## ordered Hf$_{0.5}$Zr$_{0.5}$O$_{2}$ (Pc)
vdW-DF2 results
average volume per atom: 12.5 Å3/atom

## CoWP (Pnma), +3% biaxial strain in the (001) plane
GGA-PBE results
average volume per atom: 12.7 Å3/atom